Computed values

We ran DFT (r2SCAN) on SnZnCsF5 in P-1 and found that its net spin moment is 0.00 μB per atom.